Calculated properties

Compound  Case  Theory  Remark  Isotropic part of the 1H hyperfine tensor at the atom with the largest spin, charge state 0 [MHz]
interstitial H near the amorphous Al2O3/β-Ga2O3(-201) interface  0.2 Å into the β-Ga2O3 from interface 1, bonded to 1 O at charge +1, bonded to 3 Al at charge -1  HSE06  one site in one model; this method missed its lab check  847.5